Computed values

triclinic C7H6FN3O4S2 (P1) by rVV10 → volume 11.1 Å³/atom
orthorhombic FeGaIn (Pmmm) by PBEsol → volume 16.7 Å³/atom